Computed values

According to transition-state theory on HSE06-D3(BJ)//r2SCAN+rVV10, the reaction O-[C3H9Si]* + Mo(NtBu)2(NMe2)2 → O-Mo(NtBu)2(NMe2)* + [C3H9Si]NMe2 (Mo(NtBu)2(NMe2)2 = bis(tert-butylimido)bis(dimethylamido)molybdenum) at a full inhibitor layer of (dimethylamino)trimethylsilane (bound by SiMe3(NMe2) + H* → SiC3H9* + C2H7N; 2.8 per nm²) on non-crystalline SiO2 with 4.1 surface OH groups per square nanometer (1.45 nm² surface unit cell, gas-phase pressure of 10 Pa) (remark: not checked against measurements; from a constrained structure, not a true saddle; one patch of a glass that a learned potential made; the slab has a lower form; with estimated vibrations) has a log10 of the net rate per site in s⁻¹ at 150 °C, ignoring competing reactions of -31.7, a log10 of the net rate per site in s⁻¹ at 250 °C, ignoring competing reactions of -27.2 and a log10 of the net rate per site in s⁻¹ at 350 °C, ignoring competing reactions of -24.1.